First-principles data

Task: estimate the r²SCAN result for Ba₂ReH₇ (space group Cm, no. 8) (ε_biax = +0.8% in the (001) plane).
Answer: lattice constant a 8.161 Å, lattice constant b 8.766 Å, lattice constant c 5.764 Å, density 5.329 g/cm³, mean distance to the nearest neighbour 1.899 Å and shortest distance from Re to its first shell of neighbours 1.687 Å

Task: estimate the r²SCAN result for CaLa₂Ga₃ (space group P4/mmm, no. 123) (under uniaxial strain of -1.2% in the [001] direction).
Answer: lattice constant a 3.729 Å, lattice constant c 11.20 Å, density 5.620 g/cm³, mean distance to the nearest neighbour 3.210 Å, shortest distance from Ca to its first shell of neighbours 3.151 Å and longest distance from Ca to its first shell of neighbours 3.151 Å

Task: estimate the HSE result for CrAlF6 (space group R-3).
Answer: lattice constant a 5.048 Å, lattice constant c 12.84 Å, density 3.393 g/cm³ and mean distance to the nearest neighbour 1.818 Å

Q: What does r²SCAN give for Mg₆Pd₂Zn (space group P-3m1, no. 164)?
A: The lattice constant a is 4.620 Å, the lattice constant c is 8.648 Å, the density is 4.404 g/cm³ and the mean distance to the nearest neighbour is 2.719 Å.